First-principles data

Calculations on tetragonal Li2ClF [P4/mmm, No. 123] (uniaxial [100] strain of +3%) with GW (G0W0 from PBE) yield a calculated smallest direct gap of 9.623 eV.